DFT results

Within r2SCAN meta-GGA, Au2BaGaIn (space group F222, orthorhombic) (remark: doubtful: the k-mesh, or the interpolation on it, may be too coarse) is found to have a lattice constant a of 6.559 Å and a lattice constant b of 6.509 Å. NiO6Zn5 (space group C2/m, monoclinic) was studied in HSE06 hybrid DFT, where its lattice constant a equals 5.217 Å, its lattice constant b equals 9.033 Å, its lattice constant c equals 5.217 Å, its density equals 6.902 g/cm³, its mean distance to the nearest neighbour equals 2.115 Å and its β of the conventional cell equals 109.5 °. Within r2SCAN meta-GGA, AuCuRb2Se2 (space group C2/m, monoclinic) is found to have a lattice constant a of 15.28 Å, a lattice constant b of 5.126 Å, a lattice constant c of 5.261 Å, a density of 4.750 g/cm³, a mean distance to the nearest neighbour of 2.706 Å and a β of the conventional cell of 91.12 °. Within r2SCAN meta-GGA, sodium tetrachloroindate (NaInCl4) (space group I-4, tetragonal) (remark: doubtful: two programs disagree under PBEsol) is found to have a lattice constant a of 7.413 Å and a lattice constant c of 7.313 Å. AuInTe4 (space group C2/m, monoclinic) was studied in DFT (PBEsol), where its lattice constant a equals 12.90 Å, its lattice constant b equals 4.220 Å, its lattice constant c equals 7.281 Å, its density equals 8.268 g/cm³, its mean distance to the nearest neighbour equals 2.819 Å and its β of the conventional cell equals 123.6 °. Within r2SCAN meta-GGA, As2In7P2Sb3 (space group R3m, rhombohedral) (ε_[0001] = -1.2%, uniaxial) is found to have a lattice constant a of 4.428 Å, a lattice constant c of 74.95 Å, a density of 5.405 g/cm³, a mean distance to the nearest neighbour of 2.649 Å, a shortest distance from P to its first shell of neighbours of 2.548 Å and a longest distance from P to its first shell of neighbours of 2.654 Å. In the lab, CuInSe2 (chalcopyrite, I-42d) shows a density of 5.77 g/cm³. Within r2SCAN meta-GGA, copper indium selenide (CuInSe2) (space group I-42m, tetragonal) is found to have a lattice constant a of 5.809 Å, a lattice constant c of 12.62 Å, a density of 5.245 g/cm³, a mean distance to the nearest neighbour of 2.357 Å and a mean distance from In to its 4 nearest neighbours of 2.635 Å. Al3NiRh2 (space group P4/mmm, tetragonal) was studied in r2SCAN meta-GGA, where its lattice constant a equals 2.963 Å, its lattice constant c equals 8.709 Å, its density equals 7.500 g/cm³ and its mean distance to the nearest neighbour equals 2.537 Å. In experiments on SnS2 (R-3m), a = 3.64, c = 53 Å (rhombohedral R-3m). In experiments on SnS2 (P-3m1), the density is 4.5 g/cm³ (288 to 298 K). Within r2SCAN+D3(BJ), tin(IV) sulfide (SnS2) (space group R-3m, rhombohedral) is found to have a lattice constant a of 3.659 Å, a lattice constant c of 53.60 Å, a density of 4.396 g/cm³, a mean distance to the nearest neighbour of 2.569 Å, a shortest distance from S to its first shell of neighbours of 2.569 Å and a longest distance from S to its first shell of neighbours of 2.569 Å. Measurements on CsIBr2 (phase not stated) find a density of 4.25 g/cm³ (orthorhombic). cesium dibromoiodate(I) (CsIBr2) (space group R-3m, rhombohedral) was studied in r2SCAN meta-GGA, where its lattice constant a equals 6.585 Å, its lattice constant c equals 13.03 Å, its density equals 4.272 g/cm³ and its mean distance to the nearest neighbour equals 2.988 Å. ordered SnS1.75Te0.25 (space group R3m, rhombohedral) was studied in r2SCAN meta-GGA, where its lattice constant a equals 7.585 Å, its lattice constant c equals 18.07 Å, its density equals 4.574 g/cm³ and its mean distance to the nearest neighbour equals 2.608 Å. Within r2SCAN+rVV10, ditin trioxide (Sn2O3) (space group R-3, rhombohedral) (under biaxial strain of +2.4% in the (0001) plane) is found to have a lattice constant a of 5.442 Å, a lattice constant c of 20.06 Å, a density of 5.529 g/cm³, a mean distance to the nearest neighbour of 2.097 Å, a shortest distance from Sn to its first shell of neighbours of 2.080 Å and a longest distance from Sn to its first shell of neighbours of 2.165 Å. C2Lu4SbSn (space group P-6m2, hexagonal) was studied in DFT (PBEsol), where its lattice constant a equals 3.495 Å, its lattice constant c equals 14.93 Å, its density equals 10.14 g/cm³ and its mean distance to the nearest neighbour equals 2.583 Å. Within r2SCAN meta-GGA, Cs3RbPd2Te4 (space group C2) (at 1 GPa) is found to have a lattice constant a of 9.177 Å, a lattice constant b of 11.00 Å, a lattice constant c of 8.105 Å, a density of 5.464 g/cm³, a mean distance to the nearest neighbour of 3.097 Å and a shortest distance from Pd to its first shell of neighbours of 2.656 Å. Within r2SCAN+D3(BJ), ordered W0.25Mo0.75Se2 (space group P-6m2, hexagonal) is found to have a lattice constant a of 3.300 Å, a lattice constant c of 26.06 Å, a density of 7.455 g/cm³, a mean distance to the nearest neighbour of 2.526 Å, a shortest distance from Mo to its first shell of neighbours of 2.524 Å and a longest distance from Mo to its first shell of neighbours of 2.525 Å. Within r2SCAN meta-GGA, AgIn3La2 (space group P3m1, trigonal) (at 3 GPa) is found to have a lattice constant a of 4.862 Å, a lattice constant c of 7.781 Å, a density of 7.611 g/cm³, a mean distance to the nearest neighbour of 2.998 Å, a shortest distance from In to its first shell of neighbours of 2.847 Å and a longest distance from In to its first shell of neighbours of 3.737 Å.